NbCuO₃ (R3c, #161) | MACE-MPA-0+D3(BJ) (machine-learned potential) | formation energy: -1.94 eV atom⁻¹
BiMg₃PAs₂ (P6̄m2, #187), 1.5 GPa | DFT-HSE06 | calculated bandgap: 0.00 eV
GaBiAu₂O₄ (P3̄m1, #164) | DFT-PBEsol | calculated bandgap: 0.25 eV
NiCo₂Mn (P4mm, #99) | PET-OMat-S (machine-learned potential) | VRH shear modulus G: 89.46 GPa | isotropic Young's modulus in the Voigt–Reuss–Hill (VRH) scheme: 210.2 GPa | elastic stiffness coefficient c11: 247.9 GPa | elastic stiffness coefficient c12: -20.85 GPa | elastic stiffness coefficient c13: 81.63 GPa | elastic stiffness coefficient c33: 198.7 GPa
HfGeO₄ (P4̄m2, #115), 3 GPa | revTPSS (remark: doubtful) | directionally averaged hole effective mass (harmonic mean): 1.470 mₑ
β-Co | PBE+rVV10L | Θ_D (elastic): 515.4 K [experiment: Debye temperature 410 K (cubic)]
Sn₄AuIn₄Ag (C2, #5) | PET-OMat-S (machine-learned potential) | bulk modulus K: 46 GPa
CrMo₂Sc (P2/m, #10), biaxially strained by -1% in the (100) plane | DFT-PBE | mean atomic volume: 15.7 A^3/atom
MoWSe₄, two-dimensional crystal | DFT-PBEsol | electron affinity χ: 3.69 eV
AgNiVF6 (P321) | DFT-r2SCAN | largest local magnetic moment (spin contribution): 1.890 μB
Rh3Si2 (P-3m1), +2% biaxial strain in the (0001) plane | MACE-MPA-0 (machine-learned potential) | E_strain: 10.23 meV atom⁻¹ | direction-averaged in-plane stress σ_ip (positive for tension): 5.829 GPa
L10 ZnPd | PET-OMat-S (machine-learned potential) | elastic stiffness coefficient c44: 73.99 GPa | Poisson's ratio (Voigt–Reuss–Hill average): 0.336 | longitudinal sound velocity v_l (polycrystalline): 4.586 km/s | transverse acoustic velocity v_T in polycrystalline form: 2.280 km/s | Θ_D (elastic): 312.7 K
beta-InSe (P63/mmc), -0.8% biaxial strain in the (0001) plane | DFT (LDA) | E_strain: 0.959 meV atom⁻¹ | direction-averaged in-plane stress σ_ip (positive for tension): -0.694 GPa
AlNiLu₂O₆ (P4/mmm, #123), 4.5 GPa | DFT-PBE (remark: doubtful) | net spin moment: 0.04 μ_B/atom
MoW₂Se₆, two-dimensional crystal, in the unit cell of W₂MoS₆ | DFT-PBE | electron affinity χ: 3.58 eV
ZrSiCSn (P3m1, #156) | DFT-PBEsol | formation energy: 0.28 eV atom⁻¹
HgO (P3₂21, #154), biaxially strained by +0.75% in the (0001) plane | PBE+D3(BJ) | lattice strain Δd/d_0 of the (0001) planes: -0.550 %
Ga₄In₃Sb₇ (R3m, #160) | PET-OMAD-S (machine-learned potential) | lowest optical phonon frequency at Γ (imaginary shown as negative): 21.55 1/cm
Ga₃P₂As (Cc, #9), (001) biaxial strain, ε_∥ = -3%, ε_⊥ = 0 | GLLB-SC | directionally averaged hole effective mass (harmonic mean): 0.228 mₑ
alpha-GeTe | RPBE | bulk modulus K: 24 GPa [experiment: bulk modulus 49.9 GPa]
SnGeBi₄Te₈, two-dimensional crystal, +1% in-plane uniaxial strain perpendicular to the shortest lattice vector | HSEsol | calculated minimum direct band gap: 0.682 eV
Cu₆WTa (P4/mmm, #123) | DFT (LDA) | density of states within about 0.2 eV of the Fermi energy: 0.572 states/eV per atom
Al₄Co₆NbTa (Pmm2, #25) | PET-OMat-S (machine-learned potential) | VRH shear modulus G: 73.38 GPa | isotropic Young's modulus in the Voigt–Reuss–Hill (VRH) scheme: 191.8 GPa
beta-Fe₂PO₅ (I4₁/amd, #141), biaxially strained by +1% in the (001) plane | DFT-PBEsol | lattice strain Δd/d_0 of the (001) planes: -1.168 %